Computed values

Formula	Space group	System	Theory	Result
Ir$_3$Ga$_2$S$_2$	#166	iridium-193 Mössbauer spectra	DFT-r2SCAN	quadrupole splitting (QS) at the Ir site 0.55 mm/s; electric field gradient V$_{zz}$ at Ir 3.16 ×10²¹ V/m²; (V$_{xx}$ − V$_{yy}$)/V$_{zz}$ at the Ir site 0.92
YAuAl$_2$	#63	gold-197 Mössbauer spectra	DFT-r2SCAN	quadrupole splitting (QS) at the Au site 1.22 mm/s; electric field gradient V$_{zz}$ at Au 10.9 ×10²¹ V/m²; (V$_{xx}$ − V$_{yy}$)/V$_{zz}$ at the Au site 0.60
Rh3IrPt4	C2/m	193Ir Mössbauer spectrum	DFT-r2SCAN	quadrupole splitting (QS) at the Ir site 0.18 mm/s; electric field gradient V$_{zz}$ at Ir 1.11 ×10²¹ V/m²; (V$_{xx}$ − V$_{yy}$)/V$_{zz}$ at the Ir site 0.56
Ba2Pd3Au	R-3m	197Au Mössbauer spectrum	DFT-r2SCAN	quadrupole splitting (QS) at the Au site -3.71 mm/s; electric field gradient V$_{zz}$ at Au -34.9 ×10²¹ V/m²; (V$_{xx}$ − V$_{yy}$)/V$_{zz}$ at the Au site 0.00
Ni$_2$IrPt	#166	iridium-193 Mössbauer spectra	DFT-r2SCAN	quadrupole splitting (QS) at the Ir site 1.12 mm/s; electric field gradient V$_{zz}$ at Ir 7.27 ×10²¹ V/m²; (V$_{xx}$ − V$_{yy}$)/V$_{zz}$ at the Ir site 0.00
La$_4$AuSeS$_2$	#10	gold-197 Mössbauer spectra	r²SCAN+rVV10	quadrupole splitting (QS) at the Au site -1.74 mm/s; electric field gradient V$_{zz}$ at Au -15.1 ×10²¹ V/m²; (V$_{xx}$ − V$_{yy}$)/V$_{zz}$ at the Au site 0.73
BaIrB	#64	iridium-193 Mössbauer spectra	DFT-r2SCAN	quadrupole splitting (QS) at the Ir site -8.37 mm/s; electric field gradient V$_{zz}$ at Ir -53.8 ×10²¹ V/m²; (V$_{xx}$ − V$_{yy}$)/V$_{zz}$ at the Ir site 0.23
Co3AuAl4	P4/mmm	197Au Mössbauer spectrum	DFT-r2SCAN	quadrupole splitting (QS) at the Au site 0.60 mm/s; electric field gradient V$_{zz}$ at Au 5.63 ×10²¹ V/m²; (V$_{xx}$ − V$_{yy}$)/V$_{zz}$ at the Au site 0.00